1. tetragonal Ba2BrInO3 in P4/nmm: r2SCAN Ba c-axis RMS displacement at 298 K 0.093 angstrom, rms thermal displacement of Ba atoms normal to the c axis at 298 K 0.097 angstrom, In c-axis RMS displacement at 298 K 0.086 angstrom, rms thermal displacement of In atoms normal to the c axis at 298 K 0.069 angstrom, O c-axis RMS displacement at 298 K 0.116 angstrom, rms thermal displacement of O atoms normal to the c axis at 298 K 0.121 angstrom
2. tetragonal potassium periodate in I4_1/a: r2SCAN K c-axis RMS displacement at 298 K 0.135 angstrom, rms thermal displacement of K atoms normal to the c axis at 298 K 0.141 angstrom, I c-axis RMS displacement at 298 K 0.120 angstrom, rms thermal displacement of I atoms normal to the c axis at 298 K 0.114 angstrom, O c-axis RMS displacement at 298 K 0.147 angstrom, rms thermal displacement of O atoms normal to the c axis at 298 K 0.146 angstrom
3. beta-tellurium dioxide: r²SCAN+rVV10 square root of the a-axis mean-square displacement of Te at 298 K 0.091 angstrom, rms displacement u_rms of Te along [010] at T = 298 K 0.099 angstrom, Te c-axis RMS displacement at 298 K 0.103 angstrom, square root of the a-axis mean-square displacement of O at 298 K 0.106 angstrom, rms displacement u_rms of O along [010] at T = 298 K 0.111 angstrom, O c-axis RMS displacement at 298 K 0.134 angstrom
4. orthorhombic Ba3PtS2 in Immm: r²SCAN+rVV10 square root of the a-axis mean-square displacement of Ba at 298 K 0.105 angstrom, rms displacement u_rms of Ba along [010] at T = 298 K 0.105 angstrom, Ba c-axis RMS displacement at 298 K 0.105 angstrom, square root of the a-axis mean-square displacement of Pt at 298 K 0.122 angstrom, rms displacement u_rms of Pt along [010] at T = 298 K 0.122 angstrom, Pt c-axis RMS displacement at 298 K 0.115 angstrom
5. orthorhombic Fe2K3Se4 in Pnma: r²SCAN+rVV10 square root of the a-axis mean-square displacement of Se at 298 K 0.127 angstrom, rms displacement u_rms of Se along [010] at T = 298 K 0.125 angstrom, Se c-axis RMS displacement at 298 K 0.128 angstrom
6. tetragonal Cu2GaInSe4 in I-42m: r2SCAN Cu c-axis RMS displacement at 298 K 0.139 angstrom, rms thermal displacement of Cu atoms normal to the c axis at 298 K 0.130 angstrom, In c-axis RMS displacement at 298 K 0.112 angstrom, rms thermal displacement of In atoms normal to the c axis at 298 K 0.104 angstrom, Ga c-axis RMS displacement at 298 K 0.100 angstrom, rms thermal displacement of Ga atoms normal to the c axis at 298 K 0.099 angstrom
7. orthorhombic BaGeO4Sr in P2_12_12_1: r2SCAN square root of the a-axis mean-square displacement of Ba at 298 K 0.098 angstrom, rms displacement u_rms of Ba along [010] at T = 298 K 0.086 angstrom, Ba c-axis RMS displacement at 298 K 0.097 angstrom, square root of the a-axis mean-square displacement of Sr at 298 K 0.084 angstrom, rms displacement u_rms of Sr along [010] at T = 298 K 0.084 angstrom, Sr c-axis RMS displacement at 298 K 0.081 angstrom
8. orthorhombic AlO5Sr2V in Ima2: r²SCAN+U square root of the a-axis mean-square displacement of V at 298 K 0.072 angstrom, rms displacement u_rms of V along [010] at T = 298 K 0.057 angstrom, V c-axis RMS displacement at 298 K 0.057 angstrom, square root of the a-axis mean-square displacement of O at 298 K 0.082 angstrom, rms displacement u_rms of O along [010] at T = 298 K 0.082 angstrom, O c-axis RMS displacement at 298 K 0.086 angstrom